Simulation summary

r2SCAN+rVV10 gives Bi5 Ca8 Sb1 (I-4) a Ca-3d N(EF) per eV per Ca atom of 0.31, a Bi-6s N(EF) per eV per Bi atom of 0.005, a Bi-6p N(EF) per eV per Bi atom of 1.21, a Sb-5s N(EF) per eV per Sb atom of 0.006 and a Sb-5p N(EF) per eV per Sb atom of 0.73.

r2SCAN meta-GGA gives BiSc4N3 (P63/mmc) a number of electrons in occupied 2p states per N atom of 4.2 and an occupied N 2p band center relative to the Fermi level of -4.29 eV.

r2SCAN+rVV10 predicts that C16H24Cl4N2Pd (C2) has a formation energy per atom of -0.23 eV/atom.

r2SCAN+rVV10 predicts that Bi1 Mg2 Sn1 (P1) has a worst-axis resistivity scaling figure of merit ρ0 × λ of 458 ×10⁻¹⁶ Ω m².

r2SCAN meta-GGA gives As3 La1 Si1 (Pbca) a La-5d N(EF) per eV per La atom of 0.098, a La-4f N(EF) per eV per La atom of 0.067, a Si-3p N(EF) per eV per Si atom of 0.020, an As-4s N(EF) per eV per As atom of 0.011 and an As-4p N(EF) per eV per As atom of 0.34.

r2SCAN meta-GGA predicts that Ba1 Mg2 N2 (P-3m1) has an energy spacing of the two uppermost valence bands of 0.03 eV.

r2SCAN+U+rVV10 predicts that Br8 Cs2 Mn3 (C2/m) has a volume of 34.9 Å3/atom.

r2SCAN meta-GGA gives Ag2 Al1 F8 Na1 (C2/m) a Curie-Weiss temperature θCW of -29 K.

r2SCAN meta-GGA predicts that Fr1 In1 O8 Se2 (P-3) has a formation energy per atom of -1.21 eV/atom.

r2SCAN+U predicts that K1 O4 Pu1 (C2/c) has a number of electrons in occupied 2p states per O atom of 4.4 and an occupied O 2p band center relative to the valence band maximum of -2.16 eV.

r2SCAN meta-GGA predicts that P3 Pd4 Zr3 (Pnma) has an average interband contribution to Im(ε) in the 800–2500 nm range of 29.

HSE06 hybrid DFT predicts that Zn3MnO4 (Pmn21) has a largest absolute integrated magnetization in any Mn atomic sphere of 4.08 μ_B.

r2SCAN+rVV10 predicts that Br2 Cl4 Hf1 K2 (C2/m) has an electron DOS mass mde of 6.9 mₑ, an effective density of states for electrons at room temperature of 4.6e+20 cm⁻³, an energy difference between the first and second conduction bands of 0.00 eV, a hole mass of 3.7 mₑ, a valence band DOS mass of 9.9 mₑ and a valence band effective density of states Nv at room temperature of 7.8e+20 cm⁻³.

r2SCAN meta-GGA predicts that Cu5 Ga2 Mn1 (P4/mmm) (remark: metallic, and in good metals electrons carry most of the heat) has a K/μ of 3.36, a speed of longitudinal sound waves of 4.75 km s⁻¹, a S-wave velocity VS of 2.19 km s⁻¹, a mean acoustic wave velocity of 2.47 km s⁻¹, a TD of 316 K and a minimum lattice thermal conductivity κ_min of 0.94 W m⁻¹ K⁻¹.

r2SCAN shifted to the HSE06 gap+SOC gives Bi2SbS4Br (C2/m) an index of refraction along b at a wavelength of 589 nm of 4.26, a refractive index (589 nm, 47° from c) of 4.22 and an index of refraction at 24° to the a-axis for a wavelength of 589 nm of 4.51.

r2SCAN+rVV10 predicts that ordered KI0.25Cl0.75 (Cmmm) has a hole effective mass along [001] of 0.65 mₑ.

r2SCAN+rVV10 gives C12H12N6O8 (P21/c) an average electron effective mass of 3.80 mₑ.

r2SCAN meta-GGA gives Ti4AlC2P (P-6m2) a formation energy per atom of -0.94 eV/atom.

r2SCAN meta-GGA predicts that Ce1 K3 S6 Sc2 (C2/m) has an electron DOS mass mde of 1.2 mₑ, an effective density of states for electrons at room temperature of 3.3e+19 cm⁻³, a splitting between the lowest CB and the next like-spin CB of 0.17 eV, an energy of the opposite-spin conduction band minimum above the CBM of 0.05 eV, a valence band DOS mass of 22 mₑ and a valence band effective density of states Nv at room temperature of 2.5e+21 cm⁻³.

r2SCAN meta-GGA predicts that HfZrCuGe4 (Cmcm) has a ⟨V_Bader⟩(Hf) of 14.3 Å^3, a ⟨V_Bader⟩(Zr) of 14.2 Å^3, a ⟨V_Bader⟩(Cu) of 12.8 Å^3 and a ⟨V_Bader⟩(Ge) of 19.5 Å^3.

r2SCAN meta-GGA gives the 119Sn Mössbauer effect in N1 Nb1 Sn1 Ti1 (P-6m2) a mean isomer shift δ with respect to CaSnO3 or SnO2 of 1.98 mm/s.

r2SCAN meta-GGA predicts that La4 Mg1 (I4/mmm) has an unscreened free-electron (Drude) plasma energy of 3.06 eV, a minimum Drude plasma frequency over polarization directions of 2.28 eV, a lowest plasmon energy ħω_pl of 9.84 eV, a −ε1/ε2 at 633 nm of 0.35, a fraction of incident sunlight absorbed by an opaque specimen of 35 % and a daylight transmittance of a 10 nm film of 21 %.

r2SCAN+U predicts that Ag2 F6 Ni1 Zn1 (P-1) has a ⟨V_Bader⟩(Ag) of 17.9 Å^3, a ⟨V_Bader⟩(Zn) of 8.2 Å^3, a ⟨V_Bader⟩(Ni) of 8.4 Å^3 and a ⟨V_Bader⟩(F) of 11.7 Å^3.

r2SCAN meta-GGA gives CoPt2Ge4 (C2/m) a d ln M/d ln V of 2.28 and a bulk modulus −V(∂P/∂V) of 130 GPa.